{"formula": "monoclinic gallium oxide", "case": "Fe-Cl pair (Fe(Ga)–Cl(O)), charge +1, spin 5/2, on the O site with 3 Ga at a mean 1.91 Å and the Ga site with 6 O at a mean 2.00 Å, about C1 symmetry, nucleus: O with 2 Ga at 1.84 to 1.95 Å and 1 Fe at 1.95 Å, 1.95 Å from the atom with the most spin", "xc": "DD-PBE0 on HSE06 geometries", "isotropic part of the ¹⁷O hyperfine tensor [MHz]": -14.7, "A_dip(¹⁷O) (A∥ = A_iso + 2A_dip) [MHz]": -2.75, "CQ(¹⁷O) [MHz]": 4.51, "site spin magnetisation (Voronoi-cell integration) [electrons]": 0.145}
{"formula": "alpha-Al2O3", "sg": "R-3c", "case": "Ru on Al's site, charge 0, spin 1/2, about C3 symmetry, nucleus: O with 3 Al at 1.82 to 1.96 Å and 1 Ru at 2.01 Å, 2.01 Å from the atom with the most spin, mean of 3 alike", "xc": "r2SCAN on HSE06 geometries", "remark": "in a test radical the isotropic part was over 25% off the all-electron value", "isotropic part of the ¹⁷O hyperfine tensor [MHz]": -6.28, "A_dip(¹⁷O) (A∥ = A_iso + 2A_dip) [MHz]": -5.62}
{"formula": "HfZrO4", "sg": "Pc", "case": "La on Hf's site next to Ti on Hf's site, polar orthorhombic phase, Hf and Zr in alternate (001) planes, charge 0, spin 1/2, about C1 symmetry, nucleus: O with 1 Hf at 2.13 Å, 1 Ti at 2.16 Å, 1 O at 2.23 Å and 1 Zr at 2.26 Å, with the most spin", "xc": "PBEsol on HSE06 geometries", "remark": "a lower, rearranged state exists", "isotropic part of the ¹⁷O hyperfine tensor [MHz]": -37.4, "A_dip(¹⁷O) (A∥ = A_iso + 2A_dip) [MHz]": -77.6, "CQ(¹⁷O) [MHz]": -6.96, "site spin magnetisation (Voronoi-cell integration) [electrons]": 0.506}
{"formula": "monoclinic zirconia", "case": "vacancy-Ca pair (Va(O)–Ca(Zr)), charge +1, spin 1/2, on the O site with 3 Zr at a mean 2.09 Å, about C1 symmetry, nucleus: O with 3 Zr at 2.03 to 2.17 Å, 2.96 Å from the atom with the most spin", "xc": "r2SCAN on HSE06 geometries", "remark": "this charge is never the stable one; in a test radical the isotropic part was over 25% off the all-electron value", "isotropic part of the ¹⁷O hyperfine tensor [MHz]": -4.19, "A_dip(¹⁷O) (A∥ = A_iso + 2A_dip) [MHz]": -4.73}
{"formula": "hafnium silicate (HfSiO4)", "sg": "I4_1/amd", "case": "N-Al pair (N(O)–Al(Si)), charge +3, spin 1/2, about C1 symmetry, nucleus: O with 1 Si at 1.63 Å and 2 Hf at 2.11 to 2.33 Å, 2.85 Å from the atom with the most spin", "xc": "DD-PBE0 on HSE06 geometries", "isotropic part of the ¹⁷O hyperfine tensor [MHz]": -3.84, "A_dip(¹⁷O) (A∥ = A_iso + 2A_dip) [MHz]": -1.83, "CQ(¹⁷O) [MHz]": -3.07, "site spin magnetisation (Voronoi-cell integration) [electrons]": 0.010}
{"formula": "hafnium oxide (HfO2)", "sg": "Pca2_1", "case": "Zr-C pair (Zr(Hf)–C(O)), charge +1, spin 1/2, on the O site with 4 Hf at a mean 2.18 Å, about C1 symmetry, nucleus: O with 3 Hf at 2.04 to 2.15 Å, 2.72 Å from the atom with the most spin", "xc": "r2SCAN on HSE06 geometries", "remark": "the electron may be partly the host's own; in a test radical the isotropic part was over 25% off the all-electron value", "isotropic part of the ¹⁷O hyperfine tensor [MHz]": -12.6, "A_dip(¹⁷O) (A∥ = A_iso + 2A_dip) [MHz]": -5.78}
{"formula": "rutile (titanium dioxide)", "case": "Mn dopant on a Ti site (Mn(Ti)), charge -1, spin 2, about D2h symmetry, nucleus: O with 2 Ti at 1.86 to 1.87 Å and 1 Mn at 2.09 Å, 2.09 Å from the atom with the most spin, mean of 2 alike", "xc": "PBEsol on HSE06 geometries", "isotropic part of the ¹⁷O hyperfine tensor [MHz]": -11.5, "A_dip(¹⁷O) (A∥ = A_iso + 2A_dip) [MHz]": -0.48, "CQ(¹⁷O) [MHz]": -2.00, "site spin magnetisation (Voronoi-cell integration) [electrons]": 0.036}
{"formula": "low quartz (silica)", "case": "Li-Al pair (Li(i)–Al(Si)), charge +1, spin 1/2, about C1 symmetry, nucleus: O with 1 Si at 1.61 Å, 1 Al at 1.73 Å and 1 Li at 1.96 Å, 2.76 Å from the atom with the most spin", "xc": "DD-PBE0 on HSE06 geometries", "remark": "HSE06, which gave the structure, may spread the hole too far", "isotropic part of the ¹⁷O hyperfine tensor [MHz]": -5.27, "A_dip(¹⁷O) (A∥ = A_iso + 2A_dip) [MHz]": -7.33, "CQ(¹⁷O) [MHz]": -3.71, "site spin magnetisation (Voronoi-cell integration) [electrons]": 0.037}
{"formula": "B1 magnesium oxide", "case": "Zn dopant on a Mg site (Zn(Mg)), charge +1, spin 1/2, about D2h symmetry, nucleus: O with 6 Mg at 2.09 to 2.12 Å, 3.01 Å from the atom with the most spin, mean of 4 alike", "xc": "r2SCAN on HSE06 geometries", "remark": "in a test radical the isotropic part was over 25% off the all-electron value", "isotropic part of the ¹⁷O hyperfine tensor [MHz]": -1.68, "A_dip(¹⁷O) (A∥ = A_iso + 2A_dip) [MHz]": -2.50}
{"formula": "c-indium oxide", "case": "Te dopant on an O site (Te(O)), charge +1, spin 1/2, about C1 symmetry, nucleus: O with 4 In at 2.14 to 2.28 Å, 3.36 Å from the atom with the most spin", "xc": "r2SCAN on HSE06 geometries", "remark": "this charge is never the stable one; in a test radical the isotropic part was over 25% off the all-electron value", "isotropic part of the ¹⁷O hyperfine tensor [MHz]": -46.7, "A_dip(¹⁷O) (A∥ = A_iso + 2A_dip) [MHz]": -8.85}
{"formula": "sinoite (disilicon dinitride oxide)", "case": "Ni dopant on a Si site (Ni(Si)), charge -1, spin 3/2, about C1 symmetry, nucleus: O with 1 Si at 1.59 Å and 1 Ni at 1.78 Å, 1.78 Å from the atom with the most spin", "xc": "DD-PBE0 on HSE06 geometries", "isotropic part of the ¹⁷O hyperfine tensor [MHz]": -26.6, "A_dip(¹⁷O) (A∥ = A_iso + 2A_dip) [MHz]": -4.96, "CQ(¹⁷O) [MHz]": -3.79, "site spin magnetisation (Voronoi-cell integration) [electrons]": 0.182}
{"formula": "zincite (zinc oxide)", "case": "Sn-Mg pair (Sn(Zn)–Mg(Zn)), charge +1, spin 1/2, about Cs symmetry, nucleus: O with 1 Mg at 2.02 Å, 1 Sn at 2.02 Å and 2 Zn at 2.05 Å, 2.02 Å from the atom with the most spin", "xc": "HSE06", "remark": "probably depends on the cell's size", "isotropic part of the ¹⁷O hyperfine tensor [MHz]": -135, "A_dip(¹⁷O) (A∥ = A_iso + 2A_dip) [MHz]": -10.7, "CQ(¹⁷O) [MHz]": -3.16, "η_EFG": 0.72, "site spin magnetisation (Voronoi-cell integration) [electrons]": 0.080, "s contribution to the site's PAW-sphere spin magnetisation [electrons]": 0.015}
{"formula": "cubic yttrium oxide", "case": "Ge-Ca pair (Ge(Y)–Ca(Y)), charge +2, spin 1, on the Y site with 6 O at a mean 2.28 Å and the Y site with 6 O at a mean 2.28 Å, about C1 symmetry, nucleus: O with 4 Y at 2.20 to 2.36 Å, 2.76 Å from the atom with the most spin", "xc": "DD-PBE0 on HSE06 geometries", "isotropic part of the ¹⁷O hyperfine tensor [MHz]": -6.68, "A_dip(¹⁷O) (A∥ = A_iso + 2A_dip) [MHz]": -5.34, "CQ(¹⁷O) [MHz]": 0.93, "site spin magnetisation (Voronoi-cell integration) [electrons]": 0.059}
{"formula": "carbon (C)", "sg": "Fd-3m", "case": "O-Ge pair (O(C)–Ge(C)), charge -1, spin 1/2, about C1 symmetry, nucleus: O with 1 C at 1.31 Å and 1 Ge at 1.71 Å, part of the defect, 1.88 Å from the atom with the most spin", "xc": "DD-PBE0 on HSE06 geometries", "isotropic part of the ¹⁷O hyperfine tensor [MHz]": -206, "A_dip(¹⁷O) (A∥ = A_iso + 2A_dip) [MHz]": -12.4, "site spin magnetisation (Voronoi-cell integration) [electrons]": 0.098}